First-principles data

Calculations on the AuCu2(001) surface [I4_1/amd, #141] (23.0 Å thick) with optB86b-vdW yield a calculated E_g of 0.0 eV.